- CoCu7 (space group P2/m): PBEsol magnetic moment 0.16 μB/atom
- NbTlNa2O4 (space group I-42m): HSE06 a-axis length 5.875 Å, cell parameter along the c axis 7.857 Å, mass per unit volume 4.987 g/cm³, mean nearest-neighbour (NN) spacing 2.093 Å
- Ga2Mn (space group P4/mmm): r²SCAN volume per atom 16.3 Å³/atom
- lanthanum hafnate (La2Hf2O7) (space group C2/m): MACE-MPA-0 (machine-learned potential) (remark: without LO-TO splitting) ω_max(Γ) 707 1/cm [experiment: La2Hf2O7 (pyrochlore, Fd-3m): highest zone-centre phonon 755 cm⁻¹ (powder, highest Raman-active mode, F2g, Raman spectroscopy)]